First-principles data

Ti2GeC MAX phase in P63/mmc by LDA => isotropic shear modulus 121 GPa, isotropic Young's modulus 296 GPa, isotropic Poisson's ratio 0.225, elastic constant C11 324 GPa, elastic constant C12 90.0 GPa, elastic constant C13 115 GPa
orthorhombic aluminum tungstate by r2SCAN+D3 (remark: D3 may have made this false) => volume 15.2 Å³/atom